bare, unpassivated (-111) surface of the monoclinic polymorph of ZrO2, surface Zr atom (bonded to 6 O, and to O of the adsorbate; 1.3 Å below the adsorbate-free surface's top heavy atom) beside intact adsorbed AlMe2(OiPr), areal coverage of 0.75 per square nanometer by HSE06 ΔSCF on r²SCAN+rVV10 geometries (remark: its lab check passed, but had no case like this; less sure for a transition metal in a compound) -> core-level Zr 3d5/2 binding-energy shift (relative to the substrate's own line) 0.08 eV